DD-PBE0 on HSE06 geometries run on h-boron nitride (space group P63/mmc), defect pair of a nitrogen-on-boron antisite and substitutional magnesium on the boron site, at the measured lattice, charge 0, spin 1/2, about C1 symmetry, nucleus: N with 3 B at 1.43 to 1.44 Å, 2.87 Å from the atom with the most spin finished: ¹⁴N isotropic hyperfine coupling constant = 1.25 MHz, axial part b of the ¹⁴N hyperfine interaction (A∥ = a_iso + 2b) = 1.81 MHz, e²Qq/h (¹⁴N) = -0.28 MHz, N↑ − N↓ in the atom's Voronoi cell = 0.033 electrons
HSE run on aluminum nitride, defect pair of substitutional zirconium on the aluminum site and substitutional germanium on the aluminum site, charge +1, spin 1/2, about Cs symmetry, nucleus: N with 3 Al at 1.84 to 1.88 Å and 1 Zr at 2.14 Å, 2.14 Å from the atom with the most spin (remark: this charge is never the stable one) finished: ¹⁴N isotropic hyperfine coupling constant = 0.60 MHz, axial part b of the ¹⁴N hyperfine interaction (A∥ = a_iso + 2b) = 2.04 MHz, e²Qq/h (¹⁴N) = -0.56 MHz, η = 0.73, N↑ − N↓ in the atom's Voronoi cell = 0.053 electrons, p-orbital spin population in the atom's PAW sphere = 0.012 electrons